According to r2SCAN and r2SCAN+rVV10, Sn3As4 in P-43m (remark: signs depend on the cell's orientation) has a r41^ion of 0.51 pm/V. At the r2SCAN meta-GGA level, YSiBO5 in P31 (remark: signs depend on the cell's orientation) shows a r22^ion of 0.24 pm/V, a r11^ion of -0.06 pm/V, a r51^ion of 0.19 pm/V, a r41^ion of -0.20 pm/V, a r33^ion of 0.15 pm/V and a r13^ion of -0.25 pm/V. According to r2SCAN and r2SCAN+rVV10, GeI2 in P63mc (remark: signs depend on the cell's orientation) has a r51^ion of 1.04 pm/V, a r33^ion of 0.18 pm/V and a r13^ion of 0.03 pm/V. At the r2SCAN meta-GGA level, BaGa₁₂O₁₉ (barium gallium oxide) in P6₃mc (remark: signs depend on the cell's orientation) shows a r33^ion of 1.73 pm/V, a r13^ion of 0.36 pm/V and a r51^ion of -0.02 pm/V. According to r2SCAN meta-GGA, ZnBeS₂ (zinc beryllium sulfide) in R3m (remark: signs depend on the cell's orientation) has a r33^ion of 0.01 pm/V, a r22^ion of -0.17 pm/V, a r51^ion of -0.06 pm/V and a r13^ion of -0.10 pm/V. According to r2SCAN and r2SCAN+rVV10, Cd₂ZnTe₂Se in Cmc2₁ (remark: signs depend on the cell's orientation) has a r33^ion of 0.63 pm/V, a r13^ion of -0.60 pm/V, a r23^ion of -0.57 pm/V, a r42^ion of -0.41 pm/V and a r51^ion of -0.34 pm/V. At the r2SCAN meta-GGA level, InAs₃O₉ in Cc (remark: signs depend on the cell's orientation) shows a r23^ion of -0.58 pm/V, a r42^ion of -0.27 pm/V, a r33^ion of 0.24 pm/V, a r11^ion of -0.40 pm/V, a r13^ion of 0.22 pm/V and a r51^ion of 0.14 pm/V. At the r2SCAN and r2SCAN+rVV10 level, Zn₃Al₂Te₆ (zinc aluminum telluride) in R3 (remark: signs depend on the cell's orientation) shows a r33^ion of -0.39 pm/V, a r51^ion of 0.31 pm/V, a r13^ion of 0.18 pm/V, a r11^ion of 0.18 pm/V, a r41^ion of 0.15 pm/V and a r22^ion of -0.06 pm/V. At the r2SCAN and r2SCAN+rVV10 level, ordered AgAlTe₁.₅S₀.₅ in C2 (remark: signs depend on the cell's orientation) shows a r43^ion of -0.70 pm/V, a r63^ion of -0.60 pm/V, a r12^ion of 0.77 pm/V, a r32^ion of -0.27 pm/V, a r52^ion of -0.28 pm/V and a r41^ion of -0.24 pm/V. According to r2SCAN and r2SCAN+rVV10, W₂MoSe₂S₄ in P3m1 (remark: signs depend on the cell's orientation) has a r33^ion of 0.00 pm/V, a r51^ion of -0.04 pm/V, a r13^ion of 0.00 pm/V and a r22^ion of 0.04 pm/V. According to r2SCAN and r2SCAN+rVV10, BaAu₂SiSe₃S in P1 (remark: signs depend on the cell's orientation) has a r21^ion of -5.72 pm/V, a r31^ion of 4.84 pm/V, a r62^ion of -0.60 pm/V, a r53^ion of 0.28 pm/V, a r12^ion of -0.41 pm/V and a r22^ion of -0.77 pm/V. According to r2SCAN meta-GGA, BeSnN₂ (beryllium tin nitride) in Pna2₁ (remark: signs depend on the cell's orientation) has a r33^ion of -2.01 pm/V, a r13^ion of 1.03 pm/V, a r51^ion of 0.56 pm/V, a r23^ion of 0.78 pm/V and a r42^ion of 0.61 pm/V. According to r2SCAN meta-GGA, BaGaAlO₄ (barium gallium aluminum oxide) in C2 (remark: signs depend on the cell's orientation) has a r32^ion of -1.76 pm/V, a r43^ion of -1.44 pm/V, a r61^ion of 0.99 pm/V, a r22^ion of -1.34 pm/V, a r52^ion of 0.76 pm/V and a r41^ion of 0.75 pm/V. At the r2SCAN meta-GGA level, Cd3ZnS4 in P-43m (remark: signs depend on the cell's orientation) shows a r41^ion of -1.06 pm/V. According to r2SCAN meta-GGA, CaGa2As2O7 in R32 (remark: signs depend on the cell's orientation) has a r11^ion of -0.95 pm/V and a r41^ion of 0.00 pm/V. At the r2SCAN and r2SCAN+rVV10 level, ordered Mg₀.₅Cd₀.₅Te in Pmc2₁ (remark: signs depend on the cell's orientation) shows a r33^ion of 0.51 pm/V, a r23^ion of -0.45 pm/V, a r51^ion of -0.36 pm/V, a r13^ion of -0.30 pm/V and a r42^ion of -0.20 pm/V.